Calculated properties

formula & system & method & Sn partial atomic charge (IAO) [e] & mean intrinsic atomic orbital charge per glycinate ligand [e] & IAO charge per coordinated OH group (avg.) [e] & highest IAO charge on any H atom [e] \\
\hline
[Sn(C2H4NO2)2(OH)2] in water & distorted octahedral, singlet, ligand bound by 2 amine N and 2 carboxyl O; ligand, in any protonation state: glycinate & ωB97M-V/SMD//B3LYP-D4 with no outer waters & 1.91 & -0.40 & -0.56 & 0.395 \\